Calculated properties

Crystal  Space group  System  Theory  Remark  Result  measured
Mg2O6SiTi  R3  -  SevenNet-0+D3(BJ) (machine-learned potential)  -  mean atomic volume 9.5 Å³ per atom  -
BaH2Te2Ti  Pmm2  -  PBE  -  longest H–X distance (X = first-shell neighbor) 2.070 Å  -
Ba2O9SrTi3  Cm  (001)-plane biaxial strain: +2.25%  PBEsol  -  ΔE vs. the undeformed cell 5.806 meV atom⁻¹; direction-averaged in-plane stress σip (positive for tension) 3.526 GPa  -
Ga6SSe5  Cm  -  MACE-MPA-0+D3(BJ) (machine-learned potential)  -  formation energy per atom -0.62 eV per atom  -
zinc-blende AlP  F-43m  +0.8% uniaxial strain along [110]  PBEsol  -  low-frequency dielectric constant 10.6  unstrained AlP (zincblende, F-43m): static permittivity = 9.8 (298 K)
ordered PbSi1.5Ge2.5  I-4m2  -  PET-MAD-S 1.6 (machine-learned potential)  without LO-TO splitting  highest-frequency Γ mode without LO–TO splitting 376 cm⁻¹  -
CPbSc3  Pm-3m  (001)-plane biaxial strain: -0.75%  PBE  -  density of states within about 0.2 eV of the Fermi energy 0.519 states/eV per atom; ΔE vs. the undeformed cell 1.619 meV atom⁻¹; direction-averaged in-plane stress σip (positive for tension) -1.816 GPa  -
PbSSeSn  R3m  -  WC  -  formation energy per atom -0.33 eV per atom  -